Tl₆UO₁₂ (R-3) (temperature: 300) was studied in Boltzmann equation in the hybrid HSE06, where its mean phonon thermal conductivity at 300 K from Boltzmann transport with the HSE06 hybrid functional equals 1.77 W/mK, its phonon thermal conductivity κ_ph in the direction where it is lowest, from the Boltzmann equation with HSE06 at 300 K equals 1.67 W/mK, its max/min LTC anisotropy at 300 K (DFT-HSE06 + BTE) equals 1.18, its average phonon linewidth-to-frequency ratio at 300 K from the Boltzmann transport equation with HSE06 equals 7.90 % and its relative weight of the Wigner coherence term in κ_lat at 300 K (BTE with the HSE06 hybrid functional) equals 47.00 %.
Within PBEsol, a (40-1)-oriented Li₃NiIr₅Zn surface (Cm) (NSP calculation) is found to have a γ_surf of 1.99 J m⁻².
SiO2 (P-421m) was studied in r²SCAN, where its ε_∞ equals 1.83, its wavenumber of the lowest optical phonon at the Γ point equals -15 cm^-1 and its maximum zone-center phonon frequency with LO-TO splitting equals 1257 cm^-1. In the lab, SiO2 (phase not stated) shows an electronic permittivity of 2.37.
Within r2SCANh, alpha-SnO (P4/nmm) is found to have a net magnetic moment μ of 0.00 μB/atom.